Calculated properties

formula  symmetry  method  result  experimental value
monoclinic CdF6Pb2  C2/c  r2SCAN  density 7.20 g/cm³; energy above competing phases 16 meV/atom; cohesive energy 3.85 eV/atom  -
orthorhombic FeMoP  Pnma  r2SCAN  density 8.48 g/cm³; energy above competing phases 16 meV/atom; cohesive energy 5.02 eV/atom; states at Fermi level 0.37 per eV per atom  -
orthorhombic BaGaLa  Cmcm  PBE  density 4.88 g/cm³; energy above competing phases 55 meV/atom; cohesive energy 3.25 eV/atom; states at Fermi level 1.43 per eV per atom  -
Chevrel Mo3Se4  -  r2SCAN+rVV10  density 6.70 g/cm³; cohesive energy 4.71 eV/atom; states at Fermi level 0.648 per eV per atom  density 6.81 g/cm³ (rhombohedral Chevrel phase)
rhombohedral CeHfN2  R-3m  HSE06  density 10.40 g/cm³  -
orthorhombic diyttrium tritelluride  Fddd  r2SCAN+rVV10  density 5.38 g/cm³; energy above competing phases -86 meV/atom; cohesive energy 4.92 eV/atom  -
TlIrS2  R-3m  r2SCAN+rVV10  density 9.49 g/cm³; energy above competing phases 39 meV/atom; cohesive energy 4.47 eV/atom  -
tetragonal KPb3Pd5  P4/mmm  r2SCAN  density 9.66 g/cm³; cohesive energy 3.62 eV/atom; states at Fermi level 0.23 per eV per atom  -
hexagonal PPtSr  P-6m2  r2SCAN  density 7.90 g/cm³; energy above competing phases 13 meV/atom; cohesive energy 4.86 eV/atom; states at Fermi level 0.38 per eV per atom  -
BaThAu4  P6/mmm  r2SCAN+rVV10  density 12.53 g/cm³; energy above competing phases 19 meV/atom; cohesive energy 4.72 eV/atom; states at Fermi level 0.66 per eV per atom  -
hexagonal Ac2Ag5CsSn  P-6m2  r2SCAN  density 7.41 g/cm³; energy above competing phases 32 meV/atom; cohesive energy 3.12 eV/atom; states at Fermi level 0.34 per eV per atom  -
orthorhombic LaNaSe4Si  Ama2  r2SCAN  density 4.53 g/cm³; energy above competing phases -11 meV/atom; cohesive energy 4.24 eV/atom  -
cubic lithium tetrahydridoberyllate  Fd-3m  r2SCAN+rVV10  density 0.87 g/cm³; energy above competing phases 77 meV/atom; cohesive energy 2.64 eV/atom  -
RbNaLi4Sb2  R-3m  r2SCAN+rVV10  density 3.27 g/cm³; energy above competing phases 36 meV/atom; cohesive energy 2.41 eV/atom  -
orthorhombic O7Sn2Te  C2221  r2SCAN  density 6.78 g/cm³; energy above competing phases 44 meV/atom; cohesive energy 4.32 eV/atom  -
monoclinic Cu2PS4Ta3  Pm  LDA  density 8.89 g/cm³; states at Fermi level 0.16 per eV per atom  -
ScIrAs  P-62m  PBE  density 10.34 g/cm³; energy above competing phases -7 meV/atom; cohesive energy 5.77 eV/atom; states at Fermi level 0.59 per eV per atom  -
tetragonal Co2P2Th  I4/mmm  r2SCAN  density 9.04 g/cm³; energy above competing phases 32 meV/atom; cohesive energy 5.44 eV/atom; states at Fermi level 0.32 per eV per atom  -
cubic CaRh2Sc  Fm-3m  r2SCAN  density 6.80 g/cm³; energy above competing phases 91 meV/atom; cohesive energy 4.89 eV/atom; states at Fermi level 0.34 per eV per atom  -
TlBiO2  C2/c  r2SCAN  density 8.43 g/cm³; energy above competing phases 19 meV/atom; cohesive energy 3.56 eV/atom  -
Cu2SnF6  C2/m  r2SCAN  density 4.98 g/cm³; energy above competing phases 122 meV/atom; cohesive energy 3.80 eV/atom  -
orthorhombic B2Ir2Tb  Fddd  r2SCAN  density 12.88 g/cm³; energy above competing phases -31 meV/atom; states at Fermi level 0.41 per eV per atom  -
IrTlGe  P4/nmm  r2SCAN+rVV10  density 11.32 g/cm³; energy above competing phases 158 meV/atom; cohesive energy 4.73 eV/atom; states at Fermi level 0.31 per eV per atom  -
cubic Cu2LaLu  Fm-3m  r2SCAN  density 8.41 g/cm³; energy above competing phases 70 meV/atom; cohesive energy 4.16 eV/atom; states at Fermi level 0.64 per eV per atom  -